| Formula | System | Theory | Remark | ¹⁷O quadrupole coupling C_Q (eQV_zz/h) [MHz] |
|---|---|---|---|---|
| amorphous In-Ga-Zn oxide (In:Ga:Zn = 3:2:1) | O atom (bonded to 1 In, 1 Ga and 1 Zn; 3.98 Å from the defect) at an O vacancy (charge 0; the missing O was bonded to 2 In, 1 Ga and 1 Zn; nearest metals Zn at 1.5 Å, Ga at 1.7 Å, In at 2.2 Å, In at 2.7 Å and In at 3.2 Å) | HSE06 on r2SCAN geometries | such values missed their lab check; a learned potential made the glass | 6.85 |
| amorphous In-Zn-O with In:Zn = 5:1 | O atom (bonded to 4 In; 2.75 Å from the defect) at interstitial H (charge -1; as a hydroxyl; nearest metals In at 2.4 Å, Zn at 2.5 Å, In at 2.7 Å, In at 2.9 Å and In at 2.9 Å) | HSE06 on r2SCAN geometries | such values missed their lab check; a learned potential made the glass; it may ionize in a larger cell; metals trap two of the electrons, and in HSE06 such forms are almost never as stable as charge +1 | -1.67 |
| amorphous indium gallium zinc oxide with an atomic ratio of In:Ga:Zn = 2:1:3 | O atom (bonded to 2 In, 1 Ga and 1 Zn; 3.47 Å from the defect) at an O vacancy with two H 3.6 and 3.9 Å away (charge +2; as one H on metal and a hydroxyl; the missing O was bonded to 1 In and 3 Zn; the metals nearest to the vacant site are Zn at 1.7 Å, Zn at 2.2 Å, Zn at 2.2 Å, In at 2.5 Å and Zn at 3.0 Å) | LAK on r2SCAN geometries | such values missed their lab check; a learned potential made the glass | -2.60 |